Formula	Symmetry	Method	ΔH<sub>f</sub> [eV per atom]
PbZn4S4Se	R3m	PBEsol	-0.64
tetragonal Ba<sub>2</sub>AsTaO<sub>6</sub>	P4/mmm, No. 123	LDA	-2.97